crystal; space group; system; functional; surface energy [J/m²]
Hf3GeO8; I-42m; (111) surface; r²SCAN; 1.58
FeCoPt2; P4/mmm; (212) surface plane; r²SCAN; 2.15
Al2TeO6; P42/mnm; (100) surface; r²SCAN; 1.72
TaW3C4; P-6m2; (21-30) surface plane; r²SCAN; 3.65